Calculations on a Sb(Bi) center in monoclinic YSc2CBi (P2/m) (on 1 of 6 sublattice sites) with DFT-PBEsol yield a substitutional energy of -0.50 eV.